DFT results

clean cubic TaN(100) in a distorted geometry, surface Ta atom (bonded to 5 N, and to F of the adsorbate; 0.7 Å below the adsorbate-free surface's top heavy atom) beside intact adsorbed hexafluorobutadiene, coverage 0.65 per nm²; PBEsol ΔSCF on r2SCAN+rVV10 geometries (remark: its lab check passed, but had no case like this; the thin slab distorts; the surface is metastable, as it has a lower form; the slab is probably too thin, so it may be 0.4 eV off; at best metastable, as a reacted form is lower); Ta 4f7/2 binding energy shift relative to the substrate peak -0.01 eV